A nearest-neighbor Zn(Al)–V(O) pair in alpha-Al₂O₃ (charge state -1) was studied in r2SCAN, where its Bader charge of Al (one atom 4.7 Å from the defect's centre) equals 2.52 e.